ωB97M-V/C-PCM//B3LYP-D4 run on the aqueous cleavage of the Si-N bond of Si(NH2)(OH)2-NH2 (a cluster model of silicon nitride) by F⁻, 3 further explicit waters, etchant at 1 mol/L, associative path (remark: this method missed its lab check) finished: fourth transition-state free energy with respect to infinitely separated reactants (silicon–nitrogen bond cleavage, 25 °C) = 31.6 kJ mol⁻¹, relative Gibbs energy of the post-reaction complex (25 °C, separated reactants as zero) = -11.8 kJ mol⁻¹
r2SCAN run on InGaZnO₄ in a low-density amorphous state at 4.75 g/cm³, O atom (bonded to 1 In and 2 Zn; 3.36 Å from the defect) at an O vacancy (charge 0; the missing O was bonded to 1 In and 2 Zn; nearest metals In at 2.0 Å, Zn at 2.2 Å, Zn at 2.6 Å, Ga at 3.1 Å and Ga at 3.3 Å) (remark: not checked against measurements; a learned potential made the glass; includes a lasting rearrangement of the glass; with the core hole its sign may differ) finished: initial-state O 1s binding energy relative to the average for oxygen in the defect-free film = -0.71 eV, initial-state ΔBE(O 1s) vs. the same atom without the defect = 0.04 eV
LAK on r2SCAN geometries run on amorphous indium gallium zinc oxide with an atomic ratio of In:Ga:Zn = 4:1:1, In atom (neighbours O at 2.07, 2.08, 2.12, 2.24 and 2.34 Å; nearest metal Zn at 3.00 Å; 2.47 Å from the defect) at an O vacancy holding one H (charge 0; as H on metal; the missing O was bonded to 2 In, 1 Ga and 1 Zn; nearest metals Zn at 1.9 Å, In at 1.9 Å, Zn at 2.7 Å, In at 2.7 Å and In at 3.5 Å) (remark: not checked against measurements; a learned potential made the glass; it may ionize in a larger cell; the isotropic part lacks core polarization; this form is never the stable one in HSE06) finished: isotropic hyperfine interaction with the indium-115 nucleus = 49.2 MHz, smallest-magnitude principal value of the ¹¹⁵In hyperfine tensor = 45.4 MHz, principal value of A(¹¹⁵In) with the second-largest magnitude = 46.1 MHz, principal hyperfine parameter Aii of ¹¹⁵In (largest in magnitude) = 56.2 MHz
CCSD(T)//ωB97X-D3(BJ) run on reaction RuH(PF₃)(g) → RuH(g) + PF₃(g) (remark: not checked against measurements) finished: BDE at 0 K = 2.13 eV
HSE06//r2SCAN+rVV10 run on AlN(10-10), with one OH on each top Al and one H on each top N, after replacing 2.2 OH per nm² by Cl, reaction OH(surface) + 1/2 Cl2(g) → Cl(surface) + 1/2 O2(g) + 1/2 H2(g), 0.93 nm² cell (remark: not checked against measurements; the starting surface has a lower form) finished: average reaction energy from zero to this coverage = 1.48 eV
PBEsol ΔSCF on r2SCAN+rVV10 geometries run on β-Si3N4(0001) with 6.0 OH and 6.0 NH per nm² (remark: its lab check passed, but had no case like this; the surface is metastable, as it has a lower form) finished: binding energy Eb of the 2p3/2 level of interior silicon approximately 4 Å deep (with respect to the vacuum level, aligned to one measured peak) = 106.93 eV, binding energy Eb of the 1s level of interior nitrogen approximately 4 Å deep (with respect to the vacuum level, aligned to one measured peak) = 402.92 eV
rev-vdW-DF2 run on H₂O on CH₂CHCH₂/Mo(110) at a precoverage of 2.7 CH₂CHCH₂/nm², 1.12 nm² cell finished: minimum adsorbate–surface O–Mo distance = 2.39 Å, d_max(O-H) within the adsorbate = 0.99 Å
ωB97M-V/SMD//B3LYP-D4 run on rupture of the Si–N linkage upon OH⁻ attack on Si(NH₂)₃–NHSiH₃ (a molecular model of silicon nitride) in aqueous media, 3 further explicit waters, etchant at 1 mol/L, associative path (remark: this method missed its lab check) finished: electronic energy of the pre-reaction complex with respect to the separated reactants = -40.0 kJ mol⁻¹, electronic energy of the first transition state (Si-O bond formation) relative to the separated reactants = -4.8 kJ mol⁻¹, ΔE_elec of the first intermediate (adduct) vs. separated reactants = -45.9 kJ mol⁻¹, electronic energy change from the isolated reactants to transition state 2 (hydrogen transfer) = -11.0 kJ mol⁻¹, electronic energy of the addition intermediate Int2 relative to the separated-reactant asymptote = -19.7 kJ mol⁻¹, electronic energy of the third transition state (Si–N bond breaking) with respect to the separated reactants = -7.5 kJ mol⁻¹